First-principles data

| compound | space group | theory | remark | energy relative to the composition-weighted average of GaAl3O6 and GaSc3O6 in their R3 forms [meV atom⁻¹] |
|---|---|---|---|---|
| GaSc2AlO6 | R3 | SCAN | doubtful: it includes the strain energy of another functional's geometry | 18.30 |